Simulation summary

We ran AM05 on a bismuth-for-titanium substitution (BiTi) in HfTiCN (I-4m2) (1 out of 8) (remark: doubtful: it includes the strain energy of another functional's geometry) and found that its substitution energy E_sub is 7.40 eV.
We ran PW91 on an antimony-for-silicon substitution (SbSi) in AlSrSi (P-6m2) (1 out of 8) and found that its substitution energy E_sub is 0.09 eV.
We ran PBE on B substituting for Si (next to 1 Ge and 3 Si) in GeSi3 (Cmcm) (1 in 24) (remark: doubtful: it includes the strain energy of another functional's geometry) and found that its substitution energy E_sub is 0.91 eV.
We ran PBE+D3 on a cerium-for-silicon substitution (CeSi) in β-Si3N4 (1 out of 12) (remark: doubtful: it includes the strain energy of another functional's geometry) and found that its substitution energy E_sub is 3.00 eV.
We ran LDA on Sb substituting for S in Ga2CS (R3m) (1 in 7) (remark: doubtful: it includes the strain energy of another functional's geometry) and found that its substitution energy E_sub is 3.07 eV.
We ran vdW-DF-cx on Ag substituting for Cu in CuCd2GaS4 (I-42m) (1 in 5) (remark: doubtful: it includes the strain energy of another functional's geometry) and found that its substitution energy E_sub is 0.20 eV.
We ran WC on a zinc-for-lithium substitution (ZnLi) (site 1 of 3) in MgLi2Si (P-43m) (1 out of 16) (remark: doubtful: it includes the strain energy of another functional's geometry) and found that its substitution energy E_sub is 0.77 eV.
We ran optB86b-vdW on a tellurium-for-arsenic substitution (TeAs) in GaAs (I-4m2) (-3% biaxial strain in the (001) plane, 1/16 doping) (remark: doubtful: it includes the strain energy of another functional's geometry) and found that its substitution energy E_sub is 1.16 eV.
When a gallium-for-tin substitution (GaSn) (site 2 of 4) in Sn5GeSi10 (P2) (1 out of 10) is calculated with SevenNet-0 (machine-learned potential), the substitution energy E_sub is -0.26 eV.
We ran SevenNet-l3i5 (machine-learned potential) on a cadmium-for-gallium substitution (CdGa) (next to 4 Sb) in Ga2In2AsSb3 (P1) (1 out of 8) and found that its substitution energy E_sub is 0.11 eV.
When a gallium-for-silicon substitution (GaSi) in B2 RuSi (1 out of 16) is calculated with LDA (remark: doubtful: it includes the strain energy of another functional's geometry), the substitution energy E_sub is 0.40 eV.
When a magnesium-for-indium substitution (MgIn) (next to 3 As and 1 P) in GaIn2PAs2 (P3m1) (1 out of 8) is calculated with PBE+D3(BJ) (remark: doubtful: it includes the strain energy of another functional's geometry), the substitution energy E_sub is -0.04 eV.
When a sulfur-for-nitrogen substitution (SN) (site 4 of 4) in Ge3Si3N8 (Imm2) (1 out of 16) is calculated with PBE+D3(BJ) (remark: doubtful: it includes the strain energy of another functional's geometry), the substitution energy E_sub is 3.58 eV.
When Pb substituting for Al in NbRu2Al (Fm-3m) (1 in 8) is calculated with optB88-vdW (remark: doubtful: it includes the strain energy of another functional's geometry), the substitution energy E_sub is 3.08 eV.
When a chlorine-for-carbon substitution (ClC) in TiHf2CN2 (P3m1) (1 out of 4) is calculated with PBEsol (remark: doubtful), the substitution energy E_sub is 1.83 eV.
When a gallium-for-zinc substitution (GaZn) in Al2Zn (P-3m1) (biaxial ε∥ = -3% in (0001) ({111} in cubic indices), 1/9 substitution) is calculated with PBE, the substitution energy E_sub is 0.15 eV.
When a chlorine-for-oxygen substitution (ClO) (site 2 of 3) in CdMg3O4 (P4/mmm) (-1% biaxial strain in the (001) plane, 1/16 doping) is calculated with SevenNet-l3i5 (machine-learned potential), the substitution energy E_sub is 3.83 eV.
When a copper-for-nickel substitution (CuNi) in NiCo3Si8 (Pm-3m) (1 out of 4) is calculated with PBEsol (remark: doubtful), the substitution energy E_sub is 1.32 eV.
We ran r2SCAN on a silicon-for-indium substitution (SiIn) (site 3 of 3) in InHgPt (P3m1) (1 out of 12) (remark: doubtful: it includes the strain energy of another functional's geometry) and found that its substitution energy E_sub is 0.46 eV.
We ran LDA on a silicon-for-aluminum substitution (SiAl) in AlGaAs2 (Pmn21) (1 out of 8) (remark: doubtful: it includes the strain energy of another functional's geometry) and found that its substitution energy E_sub is 1.81 eV.
When a sulfur-for-arsenic substitution (SAs) (site 4 of 5) in Al7P2As5 (R3m) (1 out of 15) is calculated with PBE+D3(BJ) (remark: doubtful: it includes the strain energy of another functional's geometry), the substitution energy E_sub is 0.03 eV.
We ran r2SCAN on a tin-for-arsenic substitution (SnAs) in Pd2SrAs2 (I4/mmm) (1 out of 10) and found that its substitution energy E_sub is 0.27 eV.
We ran LDA on a tellurium-for-selenium substitution (TeSe) (site 1 of 2) in MoW3S4Se4 (Pmm2) (1 out of 8) (remark: doubtful: it includes the strain energy of another functional's geometry) and found that its substitution energy E_sub is 0.94 eV.
When a lead-for-indium substitution (PbIn) in Ga2InSc3N6 (Cm) (1 out of 4) is calculated with MACE-MPA-0 (machine-learned potential), the substitution energy E_sub is 2.27 eV.